{"formula": "Sr3AlGaAs4", "sg": "No. 8", "xc": "rMS-RPBEl", "remark": "doubtful: it includes the strain energy of another functional's geometry", "energy of mixing ΔE_mix (reference states: Sr3Ga2As4 and Sr3Al2As4, both in space group C2/m) [meV atom⁻¹]": 0.165}